r²SCAN predicts that In2ZnBa3 in Cmmm has a bare conduction-electron plasma energy Ep of 3.86 eV, a minimum unscreened ħω_p over polarizations of 3.53 eV, a first (lowest) plasmon energy of 8.65 eV, a −ε′/ε″ (633 nm) of 0.55, a solar absorptance of an opaque sample of 37 % and a luminous transmittance of a 10 nm thick film of 33 %. r²SCAN gives BeLuRbS3 in Cmcm a mean Bader atomic volume of rubidium of 27.8 Å³, a mean Bader atomic volume of lutetium of 13.4 Å³, a mean Bader atomic volume of beryllium of 2.2 Å³ and a mean Bader atomic volume of sulfur of 33.2 Å³. r²SCAN predicts that AuPdRh2Ba6 in R3 has an average net Bader charge per Ba atom of 1.05 e, an average net Bader charge per Rh atom of -1.73 e, an average net Bader charge per Pd atom of -1.48 e and an average net Bader charge per Au atom of -1.33 e. r²SCAN+U shifted to the HSE06 gap gives U3Cs4Si4O17 in Cm a static refractive index n(0) of 1.76, a clamped-ion dielectric permittivity ε(∞) of 3.08, an index of refraction n for 589 nm light of 1.80, a Δn (long-wavelength limit) of 0.122, a double refraction for 589 nm light of 0.182 and a threshold energy for direct absorption of 1 per micrometer of 2.65 eV. r²SCAN predicts that BaScHO2 in P3221 has an energy offset between the first and second valence bands of 0.32 eV. r²SCAN predicts that Ga2ZnZr2 in Fdd2 has a stiffness matrix element C44 of 77.5 GPa, a stiffness matrix element C55 of 82.6 GPa and a stiffness matrix element C66 of 75.7 GPa. r²SCAN+rVV10 predicts that 1T-zirconium diselenide has an electron band mass of 0.56 m_e. r²SCAN gives Al5Ir6Ti in Immm a volume of 14 Å³/atom. HSE06 gives C13H9N5O5Zn in C2/c a calculated minimum vertical gap between the valence and conduction bands of 4.24 eV and a calculated band-gap energy (incl. SOC) of 4.16 eV. r²SCAN predicts that UAl2Si in P4/mmm has a bare conduction-electron plasma energy Ep of 4.94 eV, a minimum unscreened ħω_p over polarizations of 4.48 eV, a first (lowest) plasmon energy of 16.64 eV, a −ε′/ε″ (633 nm) of 0.15, a solar absorptance of an opaque sample of 38 % and a luminous transmittance of a 10 nm thick film of 21 %. r²SCAN gives C10H8FNO2S in P-1 a r2SCAN band gap without spin-orbit coupling of 4.33 eV. r²SCAN predicts that YAuAl in P-6m2 has a R at λ = 450 nm of 34 %, a R at λ = 550 nm of 52 %, a R at λ = 633 nm of 55 % and a R at λ = 650 nm of 54 %.